First-principles data

Calculations on RbNaInBr₃ [P2₁/m, #11] with r2SCAN+rVV10 yield an electron band mass of 1.00 m_0.

Calculations on Li2ZnSiO4 [Pmn21] with DFT (r2SCAN) yield an electron band mass of 0.46 m_0.

Calculations on rubidium cobalt trichloride [P6₃/mmc, #194] with r2SCAN+U+rVV10 yield an electron band mass of 36.00 m_0.

With r2SCAN+U, we obtain for NiFeGaO₄ [Imma, #74] an electron band mass of 6.70 m_0.

Calculations on C₂₀H₈S₂ [P2₁/c, #14] with r2SCAN+rVV10 yield an electron band mass of 12.00 m_0.

Calculations on Cs2NaRuOF5 [I4mm] with DFT (r2SCAN) yield an electron band mass of 31.00 m_0.

With r2SCAN+rVV10, we obtain for Ba2OS [R-3m] an electron band mass of 0.48 m_0.

Calculations on TlMoF₆ [C2/m, #12] with r2SCAN+U yield an electron band mass of 16.00 m_0.

Calculations on MnF₅ [P2₁, #4] with r2SCAN+U+rVV10 yield an electron band mass of 7.00 m_0.

With r2SCAN+rVV10, we obtain for Na₂Y₂HfSe₆ [C2/m, #12] an electron band mass of 0.59 m_0.

Calculations on K₅AgO₂Cl₂ [Cmmm, #65] with r2SCAN+rVV10 yield an electron band mass of 0.58 m_0.

With DFT (r2SCAN), we obtain for Al₃O₄F [Cc, #9] an electron band mass of 0.42 m_0.

With r2SCAN+rVV10, we obtain for Tb₅C₂Br₉ [P2₁/c, #14] an electron band mass of 7.40 m_0.

With r2SCAN+rVV10, we obtain for K3WO(SH)S3 [Pmn21] an electron band mass of 2.60 m_0.

With r2SCAN+rVV10, we obtain for Rb2Tl2Se2S [C2/m] an electron band mass of 0.30 m_0.

Calculations on C₁₃H₁₀N₄O [P1̄, #2] with r2SCAN+rVV10 yield an electron band mass of 2.50 m_0.

Calculations on KAg₃Mg₄F₁₂ [Im3̄, #204] with DFT (r2SCAN) yield an electron band mass of 0.55 m_0.

With DFT (r2SCAN), we obtain for NaGdO2 [I41/amd] an electron band mass of 0.45 m_0.

Calculations on Na₄Y₃CrS₈ [R3̄m, #166] with DFT (r2SCAN) yield an electron band mass of 1.20 m_0.

Calculations on C₁₄H₂₀CoSi₂ [P2₁, #4] with r2SCAN+rVV10 yield an electron band mass of 5.10 m_0.

Calculations on ReSbO6 [P21/m] with DFT (r2SCAN) yield an electron band mass of 1.70 m_0.

Calculations on FrLi₂H₃ [Cmcm, #63] with DFT (r2SCAN) yield an electron band mass of 0.46 m_0.

Calculations on NbIrSe₄ [Pmn2₁, #31] with r2SCAN+rVV10 yield an electron band mass of 1.00 m_0.

Calculations on CsK₃In₂Cl₆ [C2/m, #12] with r2SCAN+rVV10 yield an electron band mass of 1.00 m_0.